{"formula": "bare NiAl(110) surface", "case": "ordered monolayer of the phosphonic acid C6H7O3P (R-PO(OH)2 → RPO3* + H2, R = phenyl)", "xc": "optB88-vdW on rev-vdW-DF2 geometries", "remark": "not checked against measurements; a small difference, which magnifies errors; at one density or more, the molecules pull a cation off the surface, and may etch it", "reaction energy ΔE_r per molecule inserted into the monolayer (from 3.46 to 4.33 molecules/nm², negative if downhill) [eV]": -0.4}
{"formula": "amorphous In-Ga oxide (In:Ga = 1:5)", "case": "Ga atom (bonded to 4 O at 1.82 to 1.87 Å) (the higher in coupling of 2 such), defect-free, quenched sample 3", "xc": "HSE06 on r²SCAN geometries", "remark": "such values missed their lab check; a learned potential made the glass", "⁷¹Ga quadrupole coupling constant (C_Q) [MHz]": 12.8}
{"formula": "bixbyite scandia", "case": "(H_i–H_i) defect complex, charge state 0", "xc": "r2SCAN meta-GGA", "Sc Bader charge averaged over 2 atoms located 2.2 Å from the center of the defect [e]": 2.08, "O Bader charge averaged over 3 atoms located 2.2 Å from the center of the defect [e]": -1.37, "Bader partial charge q on one oxygen atom lying 2.3 Å from the defect center [e]": -1.37, "Bader partial charge q on one scandium atom lying 2.3 Å from the defect center [e]": 2.07, "O Bader charge averaged over 2 atoms located 2.4 Å from the center of the defect [e]": -1.38, "Bader partial charge q on one scandium atom lying 2.5 Å from the defect center [e]": 2.06}
{"formula": "the reaction (CH3)2NNH2* → CH3N(CH2)NH2* + H* on Mo(110) precovered with 1.1 PhMe per nm²", "case": "1.75 nm² cell", "xc": "optB88-vdW//rev-vdW-DF2", "remark": "the same calculation in rev-vdW-DF2 missed its lab check on clean surfaces' barriers; any barrier to entering the layer is left out", "E_a,app (from the gas-phase reactant) [eV]": -1.05}
{"formula": "ferroelectric orthorhombic hafnia", "case": "(Ti_Hf–F_O) defect complex, charge +2, spin 1/2, on the O site with 3 Hf at a mean 2.10 Å, about C1 symmetry, nucleus: Ti with 6 O at 1.88 to 2.10 Å and 1 F at 2.47 Å, part of the defect, 2.1 Å from the atom with the most spin", "xc": "PBEsol on HSE06 geometries", "remark": "not checked against measurements; the electron may be partly the host's own", "C_Q(⁴⁷Ti) [MHz]": 44.9}
{"formula": "Si(100)-(2×1), with one NH2 and one H on each dimer, and every NH2 on the same side of the row", "case": "band of the Si-N stretch of NH2 bonded to Si (2 modes per cell) at the reacting site after the step N-H* + HfCl4 → N-HfCl3* + HCl, 1.2 nm² cell", "xc": "rev-vdW-DF2", "remark": "not checked against measurements; the product may have lower forms", "out-of-plane IR intensity per cell [km/mol]": 4.5}
{"formula": "Nb4N3", "sg": "I4/mmm", "case": "sodium diffusion via vacancies, substitutional on the Nb site, paired with V_Nb", "xc": "r2SCAN meta-GGA", "remark": "not checked against measurements", "vacancy–solute binding energy, positive for attraction [eV]": 0.03}
{"formula": "boron nitride", "sg": "F-43m", "case": "C_B, M_tot = 1 μ_B at q = 0, M_tot = 0 μ_B at q = -1", "xc": "DD-r²SCAN", "remark": "one charge is never the lowest (negative U); such barriers missed their lab check, and real ones can be far lower", "classical electron capture barrier at charge 0 from the configuration coordinate diagram [eV]": 0.01}
{"formula": "defective BaZrO3 in the perovskite structure with 1 O vacancy and 2 Ba-site Na per 8 f.u.", "case": "most stable configuration found, relaxed to zero stress, Pmm2, a_pc ≤ b_pc ≤ c_pc", "xc": "GGA-PBEsol", "remark": "the same calculation in r2SCAN+rVV10 missed its lab check; the cell is polar, so this may be a frozen ferroelectric's response", "soft-mode wavenumber along a [cm^-1]": 79, "b-axis soft-mode frequency [cm^-1]": 36, "frequency of the c-polarised soft phonon [cm^-1]": 87, "ratio of the soft-mode dielectric strength to the ionic permittivity along a": 0.14, "soft-mode fraction of the ionic dielectric tensor component ε_ion,bb": 0.28, "soft-mode dielectric strength normalised to the sum over all polar phonons (E ∥ c)": 0.33}
{"formula": "indium phosphide", "case": "(H_i–v_P) defect complex, charge 0, C2v symmetry, atom: the defect's H, with 2 In as neighbours", "xc": "r2SCAN meta-GGA", "remark": "the cell may be too small; may depend on the cell's size and k-points", "ω_E (stiffest axis, all other atoms clamped) [cm^-1]": 927, "Einstein-oscillator wavenumber ν̃_E for one atom vibrating along its second-stiffest axis in an otherwise rigid lattice [cm^-1]": 665, "Einstein wavenumber along the softest principal axis (all other atoms fixed) [cm^-1]": 593}
{"formula": "amorphous InGaZnO4 with a low mass density of 4.75 g cm⁻³", "case": "O atom (bonded to 3 In and 1 Ga; 3.98 Å from the defect) at an O vacancy (charge +2; the missing O was bonded to 3 In and 1 Ga; nearest metals In at 2.0 Å, In at 2.2 Å, Ga at 2.4 Å, In at 2.8 Å and Zn at 3.6 Å)", "xc": "LAK on r²SCAN geometries", "remark": "such values missed their lab check; a learned potential made the glass; includes a lasting rearrangement of the glass", "C_Q(¹⁷O) [MHz]": 3.57}
{"formula": "amorphous HfO2 between Ti3AlC(001) electrodes", "case": "Ti atom (bonded to 1 C at 2.12 Å, 4 Al at 2.80 to 3.05 Å and 4 Ti at 2.90 to 2.93 Å; 2.1 Å from the defect's centre; 4.1 Å into the electrode from the electrode's outer plane) at a C vacancy (2.0 Å into the electrode from the electrode's outer plane) in a stack", "xc": "PBEsol ΔSCF on r²SCAN geometries", "remark": "atoms' shifts narrowly missed their lab check; one small model of the interface; the stack's own moments are left out", "Fermi-level-referenced Ti 2p3/2 binding energy (calibrated with one measured line) [eV]": 454.51, "Ti 2p binding energy shift with respect to the average peak position within the electrode without the defect [eV]": -0.10, "titanium 2p chemical shift excluding final-state screening, referred to the average photoemission line inside the electrode when the defect is not present [eV]": -0.02, "final-state (FS) part of the titanium 2p photoemission shift from the average line inside the electrode before the defect is introduced [eV]": -0.08}
{"formula": "atomic hydrogen adsorbed on the Si-terminated (112) surface of tetragonal WSi2 with 7.2 preadsorbed silicon atoms per nm²", "case": "cell cross-section 1.24 nm^2", "xc": "rev-vdW-DF2", "remark": "the surface itself rearranges; an adsorbed state may be short-lived", "net atoms-in-molecules (AIM) charge of the adsorbate [e]": -0.61, "ΔΦ_ads [eV]": -0.15, "highest harmonic vibrational frequency of the adsorbate [cm^-1]": 2063}
{"formula": "antipolar o-ZrO2 (Pbca) with 6.25% La cation substitution compensated by 1.56% vacancies on the O sublattice", "case": "lattice-matched to the polar phase's (111) plane under +2% biaxial strain, own minimum-energy orientation, cation disorder from a single Zr30La2O63 SQS", "xc": "r²SCAN+rVV10", "average effective coordination number of La": 6.8, "average bond distance of La to its bonded neighbors [Å]": 2.421, "average effective coordination number of Zr": 6.6, "average bond distance of Zr to its bonded neighbors [Å]": 2.158, "average effective coordination number of O": 3.3, "average bond distance of O to its bonded neighbors [Å]": 2.163}
{"formula": "rutile SnO2", "sg": "P42/mnm", "case": "Rh on Sn's site, charge 0, spin 1/2, about D2h symmetry, nucleus: O with 1 Rh at 2.01 Å and 2 Sn at 2.06 to 2.07 Å, 2.01 Å from the atom with the most spin, mean of 4 alike", "xc": "DD-PBE0 on HSE06 geometries", "¹⁷O isotropic hyperfine coupling constant [MHz]": -2.01, "¹⁷O anisotropic hfi parameter (A∥ − a)/2 [MHz]": -5.27, "¹⁷O quadrupole coupling constant [MHz]": 7.52, "spin density integrated over the atom's Voronoi cell [electrons]": 0.021}
{"formula": "amorphous gallium-zinc oxide (1:5 Ga:Zn)", "case": "nearest metal to an H on metal at an O vacancy holding one H (charge -1; with two electrons trapped on metals)", "xc": "r2SCAN meta-GGA", "remark": "such values missed their lab check; a learned potential made the glass; some sites may ionize in a larger cell; some sites aren't minima in HSE06; most sites are probably less stable than at charge +1", "mean absolute ⁶⁷Zn quadrupolar coupling constant C_Q over 19 sites where that atom is Zn [MHz]": 19.2, "smallest absolute ⁶⁷Zn quadrupole coupling constant C_Q among 19 sites occupied by Zn [MHz]": 10.8, "⁶⁷Zn C_Q magnitude (max of 19 Zn sites) [MHz]": 38.7, "1σ dispersion in the magnitude of C_Q (e²qQ/h) for ⁶⁷Zn over 19 zinc sites [MHz]": 6.7, "size of the quadrupole coupling C_Q of ⁶⁷Zn, mean over the 4 sites where it's bonded to 2 O and 1 H [MHz]": 15.4, "size of the quadrupole coupling C_Q of ⁶⁷Zn, mean over the 14 sites where it's bonded to 3 O and 1 H [MHz]": 18.8}
{"formula": "bixbyite In2O3", "sg": "Ia-3", "case": "Au on In's site, charge +1, spin 1/2, on the In site with 6 O at a mean 2.18 Å, about Ci symmetry, nucleus: In with 6 O at 2.11 to 2.23 Å, 3.84 Å from the atom with the most spin, mean of 2 alike", "xc": "DD-PBE0 on HSE06 geometries", "remark": "this charge is never the stable one", "indium-115 quadrupole coupling constant eQV_zz/h [MHz]": -139, "spin density integrated over the atom's Voronoi cell [electrons]": 0.000}
{"formula": "dried amorphous SiO2 surface with strained, exposed Si and a free OH density of 1.4 nm⁻²", "case": "C atom (bonded to H and 2 C, and to Si of the surface) of intact adsorbed MgCp2, adsorption density 0.69 nm⁻²", "xc": "HSE06 ΔSCF on r²SCAN+rVV10 geometries", "remark": "not checked against measurements; one small patch, and a learned potential made the glass; the surface is metastable, as it has a lower form; partly dissociated, with a bond stretched by over 18%; at best metastable, as a reacted form is lower", "C 1s core-level shift (CLS) referenced to the C atom with H, 2 C and Mg neighbors in an isolated MgCp2 molecule [eV]": 0.78}
{"formula": "the gas-phase ligand exchange Cu(dmap)2 + BCl3 → Cu(dmap)Cl + BCl2OCH(CH2N(CH3)2)(CH3)", "case": "dmap: 1-dimethylamino-2-propoxide", "xc": "PW6B95-D3(BJ)//ωB97X-D3(BJ)", "remark": "not checked against measurements", "reaction enthalpy ΔH_r (298 K) [kJ mol⁻¹]": -132.0}
{"formula": "Pd2Al3", "sg": "P-3m1", "case": "D5₁₃, shear plane (0001), shear direction [-12-10], other five stress components held at zero", "xc": "GGA-PBEsol", "remark": "not checked against measurements; the indices depend on the axes' setting, which may be turned 180° about c from the usual one", "critical engineering shear strain at the stress peak [%]": 17.5}
{"formula": "amorphous In-Ga oxide (In:Ga = 3:1)", "case": "O atom (bonded to 4 In; 2.86 Å from the defect) at an O vacancy (charge 0; the missing O was bonded to 3 In and 1 Ga; nearest metals In at 1.5 Å, In at 2.4 Å, Ga at 2.5 Å, In at 2.6 Å and In at 2.8 Å)", "xc": "r2SCAN meta-GGA", "remark": "not checked against measurements; a learned potential made the glass; it may ionize in a larger cell; includes a lasting rearrangement of the glass; with the core hole its sign may differ", "initial-state O 1s core-level shift (CLS) from the mean O binding energy in the defect-free film [eV]": -0.02, "initial-state ΔBE(O 1s) vs. the same atom without the defect [eV]": 0.29}
{"formula": "bare (0001)-oriented Ru", "case": "band of the symmetric C-H stretch of CH3 bonded to C (2 modes per cell) at the reacting site after the step ZnEt2 → ZnEt* + Et*, supercell cross-section 1.0 nm²", "xc": "rev-vdW-DF2", "remark": "the product may have lower forms", "mean internuclear distance r of the bonds taking part in the stretch [Å]": 1.105}
{"formula": "Al(CH3)3 on Rh(211) in the presence of preadsorbed acac (1.7 ligands/nm²)", "case": "1.78 nm² cell, acac: acetylacetonate", "xc": "optB88-vdW//rev-vdW-DF2", "remark": "the same calculation in rev-vdW-DF2 missed its lab check on clean surfaces; an adsorbed state may be short-lived; it may split as it lands", "ΔE_ads (negative for stable adsorption) [eV]": -2.55}
{"formula": "cubic diamond (carbon)", "case": "Se_C, M_tot = 0 μ_B at q = +2, M_tot = 1 μ_B at q = +1", "xc": "HISS", "remark": "such values missed their lab check", "Franck–Condon shift d_FC in charge state +2, from the geometry of charge state +1 [eV]": 0.70, "Huang–Rhys factor in charge state +2, starting from the geometry of charge state +1": 14, "effective phonon energy at charge +2, +2/+1 configuration coordinate [meV]": 49, "Franck–Condon shift d_FC in charge state +1, from the geometry of charge state +2 [eV]": 0.57, "Huang–Rhys factor in charge state +1, starting from the geometry of charge state +2": 12, "effective phonon energy at charge +1, +2/+1 configuration coordinate [meV]": 49}